Calculated properties

compound	system	theory	remark	C_Q (e²qQ/h) of ⁷¹Ga [MHz]
amorphous InGaZnO4	Ga atom (bonded to 5 O; 3.49 Å from the defect) at interstitial H (charge -1; as a hydroxyl; nearest metals Zn at 2.2 Å, Zn at 2.3 Å, Ga at 2.4 Å, In at 2.7 Å and In at 3.0 Å)	LAK on r²SCAN geometries	such values missed their lab check; a learned potential made the glass; it may ionize in a larger cell; metals trap two of the electrons, and in HSE06 such forms are almost never as stable as charge +1; includes a lasting rearrangement of the glass	15.6